Lu (P63/mmc), -1% uniaxial strain along [0001] | PBEsol | lattice parameter a: 3.449 Å | c-axis length: 5.295 Å | mass per unit volume: 10.65 g/cm3 | mean NN distance: 3.313 Å | min. Lu–1NN distance: 3.313 Å | distance from Lu to its farthest first-shell neighbor: 3.449 Å [measured: unstrained Lu (P63/mmc): density 9.85 g/cm³ (at STP); unstrained Lu (hcp, P63/mmc): a = 3.505, c = 5.549 Å (297 K)]
cubic ReO3 (Pm-3m), at p = 10 GPa | PBEsol | lattice parameter a: 3.722 Å | mass per unit volume: 7.541 g/cm3 | mean NN distance: 1.861 Å | min. Re–1NN distance: 1.861 Å | distance from Re to its farthest first-shell neighbor: 1.861 Å | dilatation ΔV/V: -3.507 % [measured: ReO3 (Pm-3m) at ambient pressure: density 7.43 g/cm³; ReO3 (ReO3 type, Pm-3m) at ambient pressure: a = 3.751 Å]